{"compound": "aqueous cleavage of the Si-F bond of Si(OSiH3)(OH)2-F (a cluster model of fluorinated SiO2) by acid hydrolysis with H3O⁺", "system": "plus 3 explicit H2O, etchant conc. 1 M, proceeding associatively", "method": "DLPNO-CCSD(T)/CBS//B3LYP-D4 plus ωB97M-V/SMD solvation", "remark": "this method missed its lab check; probably too high, as the hydronium must stay beside the bond", "relative Gibbs energy of the pre-reactive complex (25 °C, separated reactants as zero) [kJ mol⁻¹]": 35.6, "free energy of the Si–O bond-forming transition state TS1 relative to the isolated reactants at 25 °C [kJ mol⁻¹]": 71.1, "G_rel of the 1st intermediate (adduct, T = 25 °C, referenced to separated reactants) [kJ mol⁻¹]": 67.9, "Gibbs free energy change from the isolated reactants to the second transition state (hydrogen transfer) at 25 °C [kJ mol⁻¹]": 98.2, "ΔG(IM2) relative to isolated reactants (adduct, T = 25 °C) [kJ mol⁻¹]": 94.0, "relative Gibbs energy of TS3 (Si-F scission and H transfer, 25 °C, separated reactants = 0) [kJ mol⁻¹]": 112.6}
{"compound": "Ti_2 cluster on the clean InP(110) surface", "system": "putative ground state, reactive adsorption included", "method": "HSE06+D3(BJ)//r²SCAN+rVV10", "remark": "the same calculation in r2SCAN+rVV10 missed its lab check; an atom lies within the surface; it reacts with the surface, and a lower structure may well be missing; the program warned about an electronic state", "average adatom–adatom binding energy per atom of the cluster, isolated-adatom reference (positive = attractive) [eV]": 0.01, "mean adsorption energy per atom relative to free atoms (positive = exothermic) [eV]": 4.21}